RhS2O6F2 in P-1 / r2SCAN+rVV10 / calculated monolayer band gap 1.64 eV / calculated minimum direct band gap of the monolayer 1.68 eV
C8H7CdFO6 in P-1 / hybrid DFT (HSE06) / calculated monolayer band gap 4.99 eV
PtSrBaSi in R3m / r2SCAN+rVV10 / calculated monolayer band gap 0.00 eV
Cu2GeF8 in C2/m / hybrid DFT (HSE06) / calculated monolayer band gap 5.11 eV
InPS4 in C2/m / hybrid DFT (HSE06) / calculated monolayer band gap 2.56 eV
BiPbNaO3 in P2_1/m / hybrid DFT (HSE06) / calculated monolayer band gap 3.49 eV
iron tetrafluoride (FeF4) in P2_1/c / hybrid DFT (HSE06) / calculated monolayer band gap 3.17 eV
CsCrH2F6 in C2/c / hybrid DFT (HSE06) / calculated monolayer band gap 5.41 eV
InGeTe in R-3m / hybrid DFT (HSE06) / calculated monolayer band gap 0.76 eV
lead ferrocyanide (Pb2Fe(CN)6) in P-3 / hybrid DFT (HSE06) / calculated monolayer band gap 4.72 eV
AcI2Br in Cmcm / hybrid DFT (HSE06) / calculated monolayer band gap 4.07 eV
ErN3O9 in P2_1/c / hybrid DFT (HSE06) (remark: 4f levels left out) / calculated monolayer band gap 5.37 eV
C10H6CaN4O4 in I4_1/amd / hybrid DFT (HSE06) / calculated monolayer band gap 4.47 eV
GeB2O5 in P1 / hybrid DFT (HSE06) / calculated monolayer band gap 7.17 eV
C14H10MnN6Ni in C2/m / hybrid DFT (HSE06) / calculated monolayer band gap 3.48 eV
V2Te3Se in Pm / r2SCAN+rVV10 / calculated monolayer band gap 0.00 eV